First-principles data

r²SCAN+rVV10 gives the Ba–Bi antisite pair in barium bismuth iron selenide (Ba2BiFeSe5) [Pnma] (charge: 0) an energy cost of swapping two nearby atoms of 1.37 eV.

r²SCAN predicts that D022 TaGa3 (001) (outermost layer TaGa, subsurface 2 Ga) has a work function φ of 4.36 eV.